First-principles data

Crystal & Space group & Case & Theory & Result \\
\hline
In$_{2}$AlPSb$_{2}$ & #12 & at 2 GPa & PBE & maximum first-shell bond length around indium 3.129 angstrom; volume change -5.633 % \\
Sc2GaIn3N6 & Cm & -2% biaxial strain in the (100) plane & PBEsol & maximum first-shell bond length around indium 2.471 angstrom; perpendicular strain ε$_{⊥}$ along the (100) normal 1.880 % \\